Cs3O4Rh2 (#63) by r2SCAN shifted to the HSE06 gap -> a-axis refractive index at 589 nm 2.07, refractive index along the b axis at 589 nm 2.01, real part of the refractive index for E ∥ c at 589 nm 1.70
BCaRu2Zn2 (#123) by r2SCAN -> Ca 3d partial density of states at the Fermi level per eV per Ca atom 0.26, Ru 4d partial density of states at the Fermi level per eV per Ru atom 1.36, Zn 3d partial density of states at the Fermi level per eV per Zn atom 0.024, B 2p partial density of states at the Fermi level per eV per B atom 0.13
C11H9N3 (#2) by r2SCAN+rVV10 shifted to the HSE06 gap -> long-wavelength limit of the optical refractive index n∞ 1.86, high-frequency dielectric constant ε∞ 3.47, optical constant n at 589 nm 1.95, Δn(λ → ∞) 0.643, optical birefringence at 589 nm 0.782, Abbe value 11
AlSbO3 (R-3) by r2SCAN+rVV10 -> in-plane electron effective mass m*ab 0.87 m_0, electron effective mass along c 3.8 m_0
H3Y (#225) by r2SCAN -> solar absorptivity of the opaque material 63 %, daylight transmittance of a 10 nm film 34 %, avg. Im ε_inter for λ from 800 to 2500 nm 7.9
C8H6O2 (#14) by r2SCAN+rVV10 -> mh* (∥ c) 3.2 m_0, hole effective mass along b 5.7 m_0
DyPdSn (#62) by r2SCAN -> number of 5d electrons per dysprosium atom in filled states 2.0, centroid of the occupied Dy 5d PDOS (EF = 0) -2.37 eV, number of 4d electrons per palladium atom in filled states 9.3, centroid of the occupied Pd 4d PDOS (EF = 0) -3.37 eV, number of 5s electrons per tin atom in filled states 1.3, centroid of the occupied Sn 5s PDOS (EF = 0) -7.83 eV
O5RuSr2Zn (#36) by r2SCAN -> electron effective mass 17.00 m_0